Computed values

Compound  Case  Theory  Remark  A(¹¹B) principal value (smallest in magnitude) [MHz]  Intermediate-magnitude principal value of the ¹¹B hyperfine tensor [MHz]  Boron-11 HFC principal value (largest in magnitude) [MHz]  Core-polarization contribution to the ¹¹B isotropic hyperfine coupling constant [MHz]
cubic BN  C–Mg defect pair (C$_\text{B}$–Mg$_\text{B}$), charge -1, spin 1/2, about C1 symmetry, nucleus: B with 4 N at 1.50 to 1.58 Å, 2.36 Å from the atom with the most spin  DFT-HSE06  this charge is never the stable one; in a test radical the isotropic part was over 25% off the all-electron value  23.9  25.2  30.8  -1.53